{"formula": "BaSbAs", "sg": "P21/m", "case": "(010) surface, 8.5 Å film", "xc": "PBEsol", "remark": "doubtful", "density of electronic states g(E) within roughly 0.2 eV on either side of the Fermi level [states/eV per atom]": 0.467}
{"formula": "Li4SiGeS6", "sg": "Cm", "xc": "PBEsol", "ν (Hill average)": 0.381, "longitudinal wave velocity of the polycrystalline aggregate [km s⁻¹]": 4.865, "S-wave velocity of the polycrystalline material [km s⁻¹]": 2.136, "elastic Debye temperature θD [K]": 266.3}
{"formula": "La2GeMoO8", "sg": "I-4", "case": "Al substituting for Ge, 1 in 5", "xc": "r2SCAN", "a [Å]": 5.292, "lattice parameter c [Å]": 11.71, "mean distance between the dopant and its 4 nearest neighbours [Å]": 1.791, "per-atom volume change ΔV/V0 [%]": 0.087}
{"formula": "BaMgAl2Si", "sg": "Imm2", "case": "(100) surface, 9.0 Å film", "xc": "r2SCAN+D3(BJ)", "workfunction [eV]": 3.04}